Calculated properties

r2SCAN meta-GGA predicts that tin in an interstitial position in Si2 Ti1 [#63] (remark: not checked against measurements; it pushes an atom of Si off its site) has a solution energy of Sn relative to bulk Sn of 5.93 eV.
PBEsol on r²SCAN geometries gives a cadmium substitutional on nitrogen in N1 Ta1 [#187] (chemical potentials bounded by the elemental phases or spontaneous vacancy formation, competing compounds not considered) (remark: not checked against measurements; a structure wasn't relaxed in its final electronic state; may not be converged with the cell's size) a solution energy of Cd under Ta-rich conditions, relative to bulk Cd of 10.90 eV and a solution energy of Cd under N-rich conditions, relative to bulk Cd of 13.56 eV.
PBEsol on r²SCAN geometries predicts that cadmium in an interstitial position in Ni2 Si1 [#62] (remark: not checked against measurements; the whole cell distorts, so it may depend on the cell's size; it pushes an atom of Ni off its site) has a solution energy of Cd relative to bulk Cd of 5.34 eV.
r²SCAN on r²SCAN+rVV10 geometries predicts that one Ne atom in a-MgSiO3 (energetically preferred site in one glass model, centered 2.33 Å from the nearest atom of the unperturbed network, closest approach Ne–O at 2.54 Å) (remark: not checked against measurements; a learned potential made the glass) has a solution energy E_sol (gas-phase reference, negative = bound) of 0.21 eV.
DD-PBE0 on r²SCAN geometries gives a single interstitial Ni atom in a-Zn2SiO4 (charge +2, Fermi level at the gap centre, ⟨lowest-energy site⟩ averaged over the simulation cells) (remark: not checked against measurements; a learned potential made the glass) a solution energy (atomic Ni reference) of -5.07 eV.
optB86b-vdW on r²SCAN geometries gives magnesium in an interstitial position in N1 V2 [#162] (remark: not checked against measurements; it pushes an atom of V off its site) a solution energy of Mg relative to bulk Mg of 6.46 eV.
r2SCAN meta-GGA predicts that a single interstitial Zr atom in a-TaC (largest interstitial voids as initial sites, relaxed, arithmetic mean over sites) (remark: not checked against measurements; a learned potential made the glass; an estimate, as the glass settled further at some sites; the glass settled further at some sites) has a solution energy referenced to bulk Zr of -1.86 eV.
r2SCAN meta-GGA predicts that Nb on Mo's site in Mo3Si [Pm-3n] (remark: not checked against measurements) has a heat of solution of niobium (references: bulk Nb and bulk Mo) of -0.38 eV.